{"formula": "hydroxylated bixbyite In2O3(111), OH_br density = 3.4 nm⁻² (br = bridging)", "case": "reaction OH* + MeOH → OMe* + H2O (surface group's replacement), 1.78 nm² simulation cell", "xc": "r²SCAN+rVV10", "interatomic distance of the newly created In-O bond in the reaction product [angstrom]": 2.27}